DFT results

| crystal | space group | functional | Si–neighbour distance averaged over the 5 closest atoms [Å] |
|---|---|---|---|
| HfSiZrTiO8 | No. 25 | PBE | 1.784 |